GGA-PBEsol predicts that a single Ta adatom on monolayer h-BN under 3% of biaxial tension (remark: the same calculation in r2SCAN+rVV10 missed its lab check on metal adatoms) has an adatom adsorption energy, E_ads = E(slab+atom) − E(slab) − E(atom) of -1.419 eV.
HSE predicts that a Zr substitutional in C in Fd-3m (most stable geometry for each charge state) has a lowest principal value of the elastic dipole tensor for q = +1, EF = E_VBM (positive = expansive) of 26.2 eV, an elastic dipole tensor, middle principal component, q = +1, EF at VBM, positive if the defect expands the lattice of 48.2 eV and a largest principal value of the elastic dipole tensor in charge state +1 with the Fermi level at the VBM (positive for lattice expansion) of 62.9 eV.
PBEsol + Landauer transport predicts that Zn impurity at the bcc W Σ9 (114)[1-10] symmetric tilt GB (sitting substitutionally on W positions, solute excess counted as 4.69 solute atoms per nm²) (remark: the same calculation in r2SCAN missed its lab check on pure metals' clean boundaries; may not be converged) has a segregation-induced change in GB specific resistance of 0.42 fΩ m², a specific resistance of 1.64 fΩ m², a mean electron reflection probability of 60.9 % and a Landauer conductance per unit cross-sectional area of 0.3715 ×10¹⁵ S/m².
ωB97M-V/SMD//B3LYP-D4 gives Si-N bond cleavage in Si(NH2)(OH)2-N(SiH3)2 (silicon nitride cluster model) by HO2⁻ in water, O-O bond of HO2⁻ retained (associative attack at 1 molar etchant, with 3 more water molecules included explicitly) (remark: this method missed its lab check; the change with temperature is unreliable; ωB97M-V's Si-N barriers are far below those from measured etch rates) a maximum Gibbs energy rise from the reactants or any minimum to a later transition state at 80 °C of 55.2 kJ mol⁻¹ and a log10 of the Eyring rate constant per bond (s⁻¹) at 80 °C and 1 M etchant of 4.7.
HSE06 on r2SCAN geometries gives an O atom (bonded to 4 In; 3.89 Å from the defect) at interstitial H (charge +1; as a hydroxyl; nearest metals In at 2.6 Å, In at 2.7 Å, Ga at 2.7 Å, In at 2.8 Å and In at 3.0 Å) in non-crystalline In–Ga–Zn oxide with [In]:[Ga]:[Zn] = 2:1:2 (remark: such values missed their lab check; a learned potential made the glass) a C_Q(¹⁷O) of -3.01 MHz.
HSE gives amorphous In2O3 containing an H_i defect (180-atom supercell, sample 7, EF at the CBM, referenced to ½H2) (remark: a learned potential made the glass; not checked against measurements) a ΔEf of the most stable configuration among the sites, q = +1 of -1.53 eV.
r2SCAN + Landauer transport predicts that the Si impurity in a Σ5(001) twist boundary of FCC Ir (sitting substitutionally on Ir positions, solute excess counted as 1.35 solute atoms per nm²) (remark: this method missed its lab check on pure metals' clean boundaries; may not be converged) has a segregation-induced change in GB specific resistance of 0.034 fΩ m², a specific resistance of 0.638 fΩ m², a mean electron reflection probability of 56.4 % and a Landauer conductance per unit cross-sectional area of 0.8840 ×10¹⁵ S/m².
HSE gives a Re atom occupying a Ga lattice site in CuAu-type In0.5Ga0.5As (M_tot = 1 μ_B at q = +1, M_tot = 0 μ_B at q = 0) (remark: such values missed their lab check) an emission linewidth at 0 K for electron capture by the +1 charge state of 0.09 eV and a 0 K emission peak width (FWHM) for capture of a VBM hole by the 0 charge state of 0.09 eV.
r2SCAN+rVV10 predicts that an antipolar Pbca HfO2 (100) slab in vacuum (6 cation layers) (Miller indices referred to a 10.0 × 5.2 × 5.0 Å cell, under -3% biaxial strain, clean surfaces) (remark: this method missed its lab check; it may have no barrier to the lower form; only metastable) has a Δd_1,2/d_bulk (cation layers counted from the higher-vacuum-level face) of 12.7 %, a Δd_2,3/d_bulk (cation layers counted from the higher-vacuum-level face) of 0.9 %, a Δd_3,4/d_bulk (cation layers counted from the higher-vacuum-level face) of 0.1 %, a Δd_4,5/d_bulk (cation layers counted from the higher-vacuum-level face) of 0.0 % and a Δd_5,6/d_bulk (cation layers counted from the higher-vacuum-level face) of 10.7 %.
HISS predicts that interstitial O near the interface of a-SiO2 on a-InGaZnO4 (interface model 2) (6.3 Å into the amorphous InGaZnO4 from interface 2, bonded to 1 Ga + 1 In + 1 Zn at charge +2, bonded to 1 Ga + 1 In + 1 Zn at charge -2) (remark: one site in one model; the defect moves or rebonds away from this site; the same calculation in HSE06 missed its lab check) has an E(+1/0) − EV, with EV of amorphous InGaZnO4 of 1.57 eV.
r²SCAN gives Mg on Si's site next to interstitial F in 4H-SiC in P63mc (4H polytype, charge 0, Cs symmetry, local vibrational mode: the 3rd highest of 6, in a phonon gap) (remark: its lab check passed, but had no case like this) a ²⁴Mg → ²⁶Mg isotope shift of the harmonic frequency (defect Mg atom substituted) of -3.3 cm⁻¹.
r²SCAN gives a Ga atom (neighbours O at 1.78, 1.87, 1.94 and 1.95 Å; nearest metal Ga at 2.84 Å; 3.63 Å from the defect) at an O vacancy (charge +2; the missing O was bonded to 3 Ga; nearest metals Ga at 2.3 Å, Ga at 2.4 Å, Ga at 2.7 Å, Zn at 2.9 Å and Ga at 3.1 Å) in amorphous Ga-Zn oxide (Ga:Zn = 2:1) (remark: such values missed their lab check; a learned potential made the glass; includes a lasting rearrangement of the glass) a nuclear quadrupole coupling constant C_Q of ⁷¹Ga of -29.1 MHz and an asymmetry parameter η of the electric field gradient tensor of 0.73.